Calculated properties

NiPt(11-20) slab in R-3m, film thickness 5.4 Å by PBEsol → D(E) averaged from about 0.2 eV below to about 0.2 eV above E_F 1.829 states/eV per atom, spin polarization P close to the Fermi level -68.21 %, highest spin magnetic moment among all atomic sites 0.904 μB